{"compound": "alpha-gallium nitride", "system": "pair made of a cadmium-on-gallium substitution and a zinc-on-gallium substitution, M_tot = 2 μ_B at q = 0, M_tot = 1 μ_B at q = -1", "method": "HISS", "remark": "from an extrapolated curve; such barriers missed their lab check, and real ones can be far lower", "ΔE_b for hole capture, q = -1 (classical, from potential energy curves along the configuration coordinate) [eV]": 0.01}
{"compound": "amorphous indium gallium zinc oxide with an atomic ratio of In:Ga:Zn = 1:4:1", "system": "O atom (bonded to 2 In and 1 Ga; 2.46 Å from the defect) at interstitial H (charge -1; as a hydroxyl; nearest metals Zn at 2.4 Å, Ga at 2.5 Å, Zn at 2.6 Å, Ga at 2.6 Å and In at 3.1 Å)", "method": "LAK on r²SCAN geometries", "remark": "such values missed their lab check; a learned potential made the glass; metals trap two of the electrons, and in HSE06 such forms are almost never as stable as charge +1; includes a lasting rearrangement of the glass", "nuclear quadrupole coupling constant C_Q of ¹⁷O [MHz]": 4.71}
{"compound": "GaP (F-43m) with Si on 1.56% of the P sites (3.9×10²⁰ cm⁻³)", "system": "periodic array of neutral dopants, at the undoped r2SCAN lattice, no spin-orbit coupling", "method": "r2SCAN", "remark": "not checked against measurements", "E_V − E_F (undoped host with the same number of holes in jellium) [eV]": 0.137}
{"compound": "interstitial F in amorphous Ga-Zn oxide (Ga:Zn = 1:5)", "system": "at a site where it rests at charge -1 as a fluoride ion, with F bonded to Ga at 2.00 Å, Zn at 2.04 Å, Zn at 2.30 Å, Fermi level at the conduction band minimum, against ½F2", "method": "HSE06 (relaxed in HSE06)", "remark": "a learned potential made the glass; not checked against measurements; one site in one model", "defect formation energy E^f[X^q] for q = -1 [eV]": -3.67}
{"compound": "amorphous oxide of Ga and Zn in the atomic ratio 1:2", "system": "O atom (bonded to 1 Ga and 3 Zn; 2.53 Å from the defect) at interstitial H (charge -1; as H on metal; nearest metals Zn at 1.7 Å, Ga at 1.7 Å, Zn at 2.7 Å, Zn at 3.0 Å and Zn at 3.1 Å)", "method": "HSE06 on r²SCAN geometries", "remark": "such values missed their lab check; a learned potential made the glass; usually not the lowest form at this charge", "nuclear quadrupole coupling constant C_Q of ¹⁷O [MHz]": 1.97}
{"compound": "HCOOH on acac-precovered Ru(0001) (2.5 acac/nm²)", "system": "1.59 nm² cell, acac: acetylacetonate", "method": "rev-vdW-DF2", "nearest surface Ru distance from adsorbate O [Å]": 2.03, "nearest surface Ru distance from adsorbate C [Å]": 2.19, "largest O-C bond length inside the adsorbate [Å]": 1.49, "r(C–H) within the adsorbate [Å]": 1.11, "r(O–H) within the adsorbate [Å]": 1.00}
{"compound": "C substituting for O near the a-SiO2/a-InGaZnO4 interface", "system": "z = 6.7 Å into amorphous InGaZnO4, with z = 0 at interface 2", "method": "HISS", "remark": "one site in one model; shallow levels aren't counted; includes a wider rearrangement of the stack; its depth differs with its charge", "stable charge state at the a-InGaZnO4 VBM [e]": 6, "stable charge state with the Fermi level at the conduction band minimum of a-InGaZnO4 [e]": 4}
{"compound": "w-aluminum nitride", "system": "oxygen-on-nitrogen substitution, M_tot = 0 μ_B at q = +1, M_tot = 1 μ_B at q = 0", "method": "DD-r²SCAN", "remark": "one charge is never the lowest (negative U); such values missed their lab check", "Franck–Condon shift d_FC in charge state +1, from the geometry of charge state 0 [eV]": 1.72, "Huang–Rhys factor S for relaxation in charge state +1 from the geometry of charge state 0": 28, "energy of the effective phonon mode at charge +1, 1D configuration coordinate for the +1/0 transition [meV]": 57, "energy of the effective phonon mode at charge 0, 1D configuration coordinate for the +1/0 transition [meV]": 55, "photoluminescence linewidth at 0 K for recombination of a valence-band hole with the defect in charge state 0 [eV]": 0.79}
{"compound": "hydrogen interstitial (H_i) in a-In-Sn-Zn-O with In:Sn:Zn = 4:1:1", "system": "mean over samples, E_F = E_c, versus ½H2", "method": "HSE06", "remark": "a learned potential made the glass; the activation energy is too high, to judge by measurements on In-Ga-Zn oxides", "ΔE_f(min) + ΔE_m(long-range) for charge state +1 [eV]": -0.24}
{"compound": "amorphous HfO2 on amorphous Al2O3", "system": "Hf atom (bonded to 8 O at 2.06 to 2.54 Å; 2.7 Å from the defect's centre; 3.0 Å into the amorphous HfO2 from the interface) at interstitial H (charge +1; 1.9 Å into the amorphous HfO2 from the interface) in a stack", "method": "HSE06", "remark": "one small model of the interface; includes a wider rearrangement of the stack", "ground-state IAO charge of Hf [e]": 1.53}
{"compound": "monoclinic HfO2(001) after fluorination, with 7.6 F atoms/nm² in bridge sites", "system": "Ge atom (bonded to 4 H) of intact adsorbed GeH4, 0.95 nm⁻² coverage", "method": "HSE06 ΔSCF on r²SCAN+rVV10 geometries", "remark": "its lab check passed, but had no case like this; one of several forms of this termination; the surface is metastable, as it has a lower form; a 3p hole stands in for the 3d one", "Ge 3d5/2 BE (vs. E_vac of the adsorbate-free surface, one-point calibration to experiment) [eV]": 36.65}
{"compound": "the reaction TaCl5* + Al* → TaCl4* + AlCl* on Al-terminated Al3Ta(110) precovered with 17.2 Al per nm²", "system": "1.4 nm² cell", "method": "RPBE//rev-vdW-DF2", "remark": "an adsorbed state may be short-lived", "activation energy relative to the separately adsorbed reactants [eV]": 0.18}
{"compound": "rhombohedral molybdenum disulfide", "system": "bromine-on-sulfur substitution, at the 3a Wyckoff position with 3 Mo nearest neighbours, average distance 2.40 Å", "method": "HSE06", "remark": "this method missed its lab check on levels", "E_ZPL (hole capture, initial charge 0) [eV]": 0.87, "lattice reorganization energy λ (h⁺ capture, initial q = 0) [eV]": 0.13, "average vibrational quantum for hole capture by a center of charge 0 [meV]": 29, "lower bound on the Huang–Rhys factor S for hole capture in charge state 0": 4.6, "classical NMP hole-capture barrier (initial charge state 0) [eV]": 0.99, "luminescence band maximum for radiative capture of a hole by the defect with charge 0 [eV]": 0.73}
{"compound": "GaF3(01-12) with one added GaF3 unit", "system": "ligand transfer F* + SiCl4 → Cl* + SiFCl3, which hands Cl to the added Ga atom (originally bonded to 6 F), 2.01 nm² cell", "method": "transition-state theory on ωB97M-V//r²SCAN+rVV10", "remark": "r2SCAN+rVV10 missed its lab check on barriers; the barrier may be largely the molecule's release from another site", "log10(rate/s⁻¹) per free site, from the gas at 1 Torr and 150 °C": -0.2, "log10(rate/s⁻¹) per free site, from the gas at 1 Torr and 250 °C": 0.1, "log10(rate/s⁻¹) per free site, from the gas at 1 Torr and 350 °C": 0.3, "log10 of the first-order rate constant in s⁻¹ for reaction of the adsorbed reactant at 150 °C": 4.1, "log10 of the first-order rate constant in s⁻¹ for reaction of the adsorbed reactant at 250 °C": 5.7, "log10 of the first-order rate constant in s⁻¹ for reaction of the adsorbed reactant at 350 °C": 6.8}
{"compound": "amorphous oxide of Ga and Zn in the atomic ratio 2:1", "system": "Ga atom (bonded to 4 O and 1 H; to 4 O without the defect; 1.51 Å from the defect) at an O vacancy holding one H (charge -1; as H on metal; the missing O was bonded to 3 Ga; nearest metals Ga at 1.5 Å, Ga at 2.0 Å, Zn at 2.7 Å, Ga at 2.8 Å and Zn at 3.4 Å)", "method": "r2SCAN", "remark": "not checked against measurements; a learned potential made the glass; metals trap two of the electrons; without the cell's charged background, about 0.2 eV higher per unit of positive charge; with the core hole its sign may differ", "initial-state gallium 1s core-electron binding energy minus its mean value in the film without defects [eV]": -0.01, "change in the atom's initial-state Ga 1s binding energy on introducing the defect [eV]": 0.12}
{"compound": "crystalline MnSn(CO)5Cl3", "system": "molecular solid crystallizing in P21/c, primitive cell containing 8 formula units", "method": "r²SCAN+rVV10//rev-vdW-DF2", "remark": "the same calculation in rev-vdW-DF2 missed its lab check on differences between like compounds", "E_sub (no ZPE or thermal corrections) [kJ mol⁻¹]": 110.4, "ΔH_subl at T = 298 K [kJ mol⁻¹]": 104.6}
{"compound": "Si2N2O", "space_group": "Cmc21", "system": "B on Si's site, net spin 1 μB at charge 0 and 0 μB at charge -1", "method": "r2SCAN", "remark": "from an extrapolated curve; such barriers missed their lab check, and real ones can be far lower", "ΔE_b for hole capture, q = -1 (classical, from potential energy curves along the configuration coordinate) [eV]": 0.02, "Marcus-theory energy barrier to hole capture, initial charge -1 [eV]": 0.00}
{"compound": "bare α-Al2O3(0001)", "system": "band of the Al-N stretch of N bonded to Al and two C (mixed with the motion of the slab's own bonds; symmetric N-C stretch of CH3 bonded to N; one mode per cell) at the reacting site after the step SiMe2(NMe2)2 → SiMe2(NMe2)* + NMe2*, 1.4 nm² cell", "method": "r²SCAN+rVV10", "remark": "such values missed their lab check in r2SCAN+rVV10; other bonds also changed, which the equation doesn't show; the product may have lower forms; less sure, as it couples to atoms that were held", "ν̃_harm [cm-1]": 653, "harmonic wavenumber ν̃ of the deuterated analogue (D instead of H) [cm-1]": 619}
{"compound": "HCl-modified (1.4 nm⁻²) reconstructed a-SiO2 surface with OH", "system": "recoil ejection of SiCl(OH) from the surface, entire SiCl(OH) fragment knocked perpendicularly away from the surface, initially held by 2 Si–O bonds with its Si atom 2.65 Å lower than the highest atom, lateral cell area 1.45 nm², 0 K", "method": "r²SCAN molecular dynamics", "remark": "not checked against measurements; may be off, as the trajectory didn't conserve energy well; a learned potential made the glass; the threshold for a recoil of one of its atoms alone could be quite different", "minimum recoil energy for the Si to leave as SiClO(OH) [eV]": 17.4}
{"compound": "a C vacancy near the interface of SiO2 on 4H-SiC(1-100)", "system": "0.2 Å into the 4H-SiC from interface 2, at a site bonded to 1 O + 3 Si, Fermi level at the VBM of 4H-SiC, against graphite", "method": "r2SCAN", "remark": "one site in one model; the defect moves or rebonds away from this site; includes a wider rearrangement of the stack; not checked against measurements", "E^f (q = +1) [eV]": -2.28, "E^f (q = 0) [eV]": -2.44, "E^f (q = -1) [eV]": 1.09, "E^f (q = -2) [eV]": 4.28}
{"compound": "amorphous Ga-Zn oxide (Ga:Zn = 1:1)", "system": "O atom (bonded to 2 Ga and 1 Zn; 3.17 Å from the defect) at an O vacancy holding one H (charge +1; as H on metal; the missing O was bonded to 2 Ga and 1 Zn; nearest metals Ga at 1.8 Å, Zn at 2.0 Å, Ga at 3.1 Å, Ga at 3.5 Å and Zn at 3.6 Å)", "method": "LAK on r²SCAN geometries", "remark": "such values missed their lab check; a learned potential made the glass", "nuclear quadrupole coupling constant C_Q of ¹⁷O [MHz]": 4.36}
{"compound": "amorphous InGaZnO4 with a low mass density of 4.75 g cm⁻³", "system": "In atom (neighbours O at 1.98, 2.03, 2.09 and 2.12 Å; nearest metal In at 3.22 Å; 5.45 Å from the defect) at an O vacancy (charge +1; the missing O was bonded to 2 In and 1 Zn; nearest metals In at 2.1 Å, Zn at 2.4 Å, Zn at 2.8 Å, Zn at 3.7 Å and Ga at 4.0 Å)", "method": "r2SCAN", "remark": "a learned potential made the glass; this form is never the stable one in HSE06", "s-like net spin within the atom's PAW radius [electrons]": 0.001, "p component of the local spin magnetization in the PAW sphere [electrons]": 0.001, "spin-up minus spin-down d occupation in the atom's PAW sphere [electrons]": 0.001}
{"compound": "4H-silicon carbide", "space_group": "P63mc", "system": "pair made of a fluorine-on-carbon substitution and a vanadium-on-silicon substitution, 4H polytype, charge 0, spin 1, on the hexagonal site of Si and the quasi-cubic site of C, about Cs symmetry, nucleus: Si with 4 C at 1.86 to 1.89 Å, 3.05 Å from the atom with the most spin, mean of 2 alike", "method": "DD-PBE0 on HSE06 geometries", "spin-up minus spin-down electron count in the atom's Voronoi cell [electrons]": 0.006}
{"compound": "N_1 on Zn(0001)", "method": "transition-state theory on RPBE with r²SCAN+rVV10's prefactor", "remark": "the same calculation in r2SCAN+rVV10 missed its lab check on barriers", "hopping rate per path in the easiest direction at 25 °C [s⁻¹]": 4400, "hopping rate per path in the easiest direction at 100 °C [s⁻¹]": 350000, "hopping rate per path in the easiest direction at 250 °C [s⁻¹]": 5.4e+07, "hopping rate per path in the easiest direction at 400 °C [s⁻¹]": 8.9e+08}
{"compound": "amorphous Ga2O3 (a-Ga2O3)", "system": "O atom (bonded to 3 Ga; 2.63 Å from the defect) at an O vacancy with one H 3.0 Å away (charge -1; as H on metal; the missing O was bonded to 3 Ga; the metals nearest to the vacant site are Ga at 1.0 Å, Ga at 1.8 Å, Ga at 2.5 Å, Ga at 3.0 Å and Ga at 3.2 Å)", "method": "r2SCAN", "remark": "such values missed their lab check; a learned potential made the glass; metals trap two of the electrons; includes a lasting rearrangement of the glass", "nuclear quadrupole coupling constant C_Q of ¹⁷O [MHz]": 5.83, "quadrupolar asymmetry": 0.49}
{"compound": "N-site-doped AlN (P63mc, [Te]/([Te]+[N]) = 6.25%, N_Te = 3.0×10²¹ cm⁻³)", "system": "neutral dopants arranged periodically, fixed undoped r2SCAN cell, without spin-orbit interaction", "method": "TASK on r²SCAN geometries", "remark": "not checked against measurements; the structure may be peculiar to so small a cell", "calculated mean energy of the third-lowest minority-spin impurity band in the gap (above the valence band edge) [eV]": 4.77, "calculated bottom of the third-lowest minority-spin impurity band in the gap (above the valence band edge) [eV]": 4.21, "calculated top of the third-lowest minority-spin impurity band in the gap (above the valence band edge) [eV]": 5.05, "filling of the third-lowest minority-spin impurity band in the gap [%]": 0.0, "share on Te of the third-lowest minority-spin impurity band in the gap [%]": 1, "share on Te's neighbors of the third-lowest minority-spin impurity band in the gap [%]": 42}
{"compound": "amorphous oxide of In and Ga in the atomic ratio 1:2", "system": "Ga atom (bonded to 5 O; to 4 O without the defect; 3.68 Å from the defect) at interstitial H (charge -1; as H on metal; nearest metals Ga at 1.8 Å, In at 2.1 Å, In at 2.4 Å, In at 3.3 Å and Ga at 3.5 Å)", "method": "HSE06 on r²SCAN geometries", "remark": "such values missed their lab check; a learned potential made the glass; usually not the lowest form at this charge; includes a lasting rearrangement of the glass", "NQCC C_Q for Ga-71 [MHz]": 23.2}
{"compound": "amorphous indium gallium zinc oxide with an atomic ratio of In:Ga:Zn = 1:1:2", "system": "O atom (bonded to 2 Ga and 1 Zn; 3.10 Å from the defect) at an O vacancy (charge +2; the missing O was bonded to 4 Zn; nearest metals Zn at 2.2 Å, Zn at 2.5 Å, Zn at 2.6 Å, Ga at 3.3 Å and Ga at 3.6 Å)", "method": "HSE06 on r²SCAN geometries", "remark": "such values missed their lab check; a learned potential made the glass", "nuclear quadrupole coupling constant C_Q of ¹⁷O [MHz]": 5.63}
{"compound": "m-zirconia", "system": "pair made of a nitrogen-on-oxygen substitution and a silicon-on-zirconium substitution, charge 0, spin 1/2, on the O site with 4 Zr at a mean 2.21 Å, about C1 symmetry, nucleus: N with 1 Si at 1.77 Å and 3 Zr at 2.42 to 2.86 Å, part of the defect and with the most spin", "method": "r²SCAN on HSE06 geometries", "remark": "this charge is never the stable one", "e²Qq/h (¹⁴N) [MHz]": 4.71, "spin-up minus spin-down electron count in the atom's Voronoi cell [electrons]": 0.768}
{"compound": "bare TiN (100) substrate", "system": "Cl atom (bonded to Ti of the surface; one of 2 alike) of intact adsorbed GaCl3, 0.86 nm⁻² coverage", "method": "PBEsol ΔSCF on r²SCAN+rVV10 geometries", "remark": "its lab check passed, but had no case like this; partly dissociated, with a bond stretched by over 18%; at best metastable, as a reacted form is lower", "Cl 2p3/2 binding energy (referenced to the Fermi level, calibrated to one measured line) [eV]": 198.15}
{"compound": "HfZrO4 (HZO)", "space_group": "Pc", "system": "pair made of a nitrogen-on-oxygen substitution and a strontium-on-hafnium substitution, polar orthorhombic phase, Hf and Zr in alternate (001) planes, charge 0, spin 1/2, on the O site with 2 Hf and 1 Zr at a mean 2.11 Å, about C1 symmetry, nucleus: N with 1 O at 1.38 Å, 1 Hf at 2.17 Å, 1 Zr at 2.19 Å and 1 Sr at 2.70 Å, part of the defect and with the most spin", "method": "r²SCAN on HSE06 geometries", "e²Qq/h (¹⁴N) [MHz]": -6.60, "spin-up minus spin-down electron count in the atom's Voronoi cell [electrons]": 0.732}
{"compound": "Ta/N co-substituted polar orthorhombic Hf0.5Zr0.5O2, Ta at 12.5% of the cation sublattice and N at 6.25% of the anion sublattice", "system": "stress-free, one Hf14Zr14Ta4O60N4 SQS, homogeneous ferroelectric reversal, oxygen shifting across the cation planes via the Pbcm phase", "method": "PBEsol", "remark": "the same calculation in r2SCAN+rVV10 missed its lab check; real films switch at far lower fields", "intrinsic switching field from the maximum slope of the energy path, forward [MV/cm]": 16.1, "intrinsic coercive field for backward switching, from the steepest slope of the energy path [MV/cm]": 16.3}